DFT results

Ba3Au(110) in Cmcm, 4.2-Å-thick slab by DFT-r2SCAN => work function 2.33 eV
ScGe(001) in Pnma, 8.1-Å-thick slab by WC => work function 3.37 eV
Fe2CoB2(101) in P4/mbm, 6.3-Å-thick slab by DFT-PBEsol => work function 4.70 eV
Y2Ni2Sn, thin film exposing the (100) face, film thickness ~7 Å, plane indexed on the ordered lattice, Pt replacing the outermost Ni atoms by vdW-DF-C09 => work function 2.76 eV
SrCuAs, (11-20) film, about 8 Å thick (on the ordered crystal's own axes), with Bi for the outermost As by DFT-r2SCAN => work function 3.20 eV
LaAg2Sn2(100) in I4/mmm, 9.0-Å-thick slab by DFT-HSE06 => work function 3.80 eV
Zr2PtSi2(100) in P4/mbm, 12.7-Å-thick slab by v2-sregTM => work function 3.63 eV
Y3Cu2Zn4 in C2/m, (110) surface, 7.9 Å film by r2SCAN+SOC => work function 3.62 eV
WC-type HfS(11-20), 6.7-Å-thick slab by DFT-PBEsol => work function 3.67 eV
MnFe2Co in Pmm2, (110) surface, 5.7 Å film by DFT-r2SCAN => work function 4.02 eV
Ta2WCo9, (0001) film, about 12 Å thick ({111} on the underlying cubic axes), with Ir for the outermost Co by DFT-PBEsol => work function 5.23 eV
TiV5(100) in Cmmm, 4.3-Å-thick slab by DFT-HSE06 => work function 4.44 eV
Ag8Cu(0001) in P-31m, 6.9-Å-thick slab by DFT-r2SCAN (remark: doubtful) => work function 4.45 eV
Mg4Pt2InAl(11-20) in P-6m2, 11.2-Å-thick slab by SG4 => work function 4.19 eV
CoNi2Te2 in Ibam, (010) surface, 5.2 Å film by HISS => work function 4.86 eV
Cu3Sn, thin film exposing the (001) face, approximately 10 Å thick, with Ti on the outermost Sn sites by optB88-vdW => work function 3.65 eV